Simulation summary

formula  space group  case  method  remark  result
MgCu3  Pmmn, no. 59  -  TM  -  density of states within about 0.2 eV of the Fermi level 0.293 states/eV per atom
ordered Dy2Sn0.5Si0.5S  I-4m2, no. 119  -  HSE06 hybrid DFT  -  density of states within about 0.2 eV of the Fermi level 0.136 states/eV per atom; spin polarisation near the Fermi level 14.29 %; largest spin moment on one atom 5.018 μB
ThSi2-type yttrium disilicide  I41/amd, no. 141  +0.5% (110) biaxial strain  r2SCAN meta-GGA  -  density of states within about 0.2 eV of the Fermi level 0.402 states/eV per atom; energy relative to the unstrained cell 0.511 meV/atom; mean in-plane stress, positive in tension 0.843 GPa
Cu2GeS3  Imm2  +1.5% biaxial strain in the (001) plane  vdW-DF3-opt1  -  density of states within about 0.2 eV of the Fermi level 0.111 states/eV per atom
YZr7  Immm, no. 71  -  r2SCAN meta-GGA  -  density of states within about 0.2 eV of the Fermi level 0.679 states/eV per atom
Sc2Pd3ZnSi4  P-4m2  on the lattice of Y2Pd3ZnSi4  PBEsol+SOC  -  density of states within about 0.2 eV of the Fermi level 0.347 states/eV per atom
Ca2PdAu3In2  P3m1, no. 156  at 2 gigapascals  PBEsol+SOC  -  density of states within about 0.2 eV of the Fermi level 0.473 states/eV per atom
ZrIr2Au  P4/mmm  -1% uniaxial strain along [001]  vdW-DF  -  density of states within about 0.2 eV of the Fermi level 0.755 states/eV per atom; mean Fermi velocity 3.461 10⁵ m/s
La5Ag4Cd  P4/mmm, no. 123  +2% (001) biaxial strain  LAK  -  density of states within about 0.2 eV of the Fermi level 0.994 states/eV per atom
MnNi5  P-62m, no. 189  -0.75% (0001) biaxial strain  HSE12s  -  density of states within about 0.2 eV of the Fermi level 0.302 states/eV per atom; spin polarisation near the Fermi level -31.59 %; largest spin moment on one atom 4.359 μB
Mg7In  P-6m2, no. 187  -  r2SCAN meta-GGA  -  density of states within about 0.2 eV of the Fermi level 0.384 states/eV per atom
V6CoPd  Pm-3, no. 200  -  HSE03  -  density of states within about 0.2 eV of the Fermi level 0.919 states/eV per atom
CaRh3Ge2  P6/mmm, no. 191  -3% [0001] uniaxial strain, lateral dimensions fixed  rSCAN  doubtful: the k-mesh, or the interpolation on it, may be too coarse  density of states within about 0.2 eV of the Fermi level 0.285 states/eV per atom
NbMoWSSe5  Cm, no. 8  +3.6% (001) biaxial strain  DFT-LDA  -  density of states within about 0.2 eV of the Fermi level 0.339 states/eV per atom
rhombohedral elemental bismuth  R-3m, no. 166  [1-100]–[11-20] shear strain: +0.75%  DFT (PBEsol)  doubtful: the k-mesh, or the interpolation on it, may be too coarse  density of states within about 0.2 eV of the Fermi level 0.111 states/eV per atom
Ti2WAl2  P4/mbm, no. 127  -  r2SCAN meta-GGA  -  density of states within about 0.2 eV of the Fermi level 0.667 states/eV per atom; shear modulus (Hill average) 74.76 GPa; Young's modulus (Hill average) 192.7 GPa; elastic constant C11 227.0 GPa; elastic constant C12 157.8 GPa; elastic constant C13 113.1 GPa
Y3AsS  P21/m, no. 11  -  OFR2  -  density of states within about 0.2 eV of the Fermi level 0.669 states/eV per atom
CuMo8  I4/mmm, no. 139  +1.5% [110] uniaxial strain, lateral dimensions fixed  r2SCAN meta-GGA  -  density of states within about 0.2 eV of the Fermi level 0.743 states/eV per atom; energy relative to the unstrained cell 3.644 meV/atom; uniaxial stress, positive in tension 5.005 GPa
Sr4Al5Sn  Amm2, no. 38  -  rMS-RPBEl  -  density of states within about 0.2 eV of the Fermi level 0.421 states/eV per atom
Cu7Ag  P-6m2, no. 187  -0.75% (10-10) biaxial strain  TASK  -  density of states within about 0.2 eV of the Fermi level 0.301 states/eV per atom
CaIn2  P63/mmc, no. 194  +4.5% (11-20) biaxial strain  r2SCAN meta-GGA  -  density of states within about 0.2 eV of the Fermi level 0.155 states/eV per atom; energy relative to the unstrained cell 26.37 meV/atom; mean in-plane stress, positive in tension 3.219 GPa
CdSn2Se3  I4/mmm, no. 139  -  HSE06 hybrid DFT  -  density of states within about 0.2 eV of the Fermi level 0.044 states/eV per atom
TaNb6Au  Amm2  -  DFT-LDA  -  density of states within about 0.2 eV of the Fermi level 0.847 states/eV per atom
MgIrLi2  P4/mmm, no. 123  -  HSE03  doubtful  density of states within about 0.2 eV of the Fermi level 0.299 states/eV per atom; mean Fermi velocity 8.152 10⁵ m/s